Simulation summary

low-density amorphous InGaZnO₄ (4.75 g/cm³), O atom (bonded to 2 In and 1 Zn; 3.91 Å from the defect) at an O vacancy (charge 0; the missing O was bonded to 2 In and 1 Ga; nearest metals Ga at 1.4 Å, In at 1.7 Å, In at 2.3 Å, Ga at 3.3 Å and Zn at 3.8 Å)
functional: r2SCAN
remark: not checked against measurements; a learned potential made the glass; with the core hole its sign may differ
initial-state oxygen 1s core-electron binding energy minus its mean value in the film without defects: -0.03 eV
ΔEB(O 1s, initial state) with respect to the same site in the defect-free cell: 0.09 eV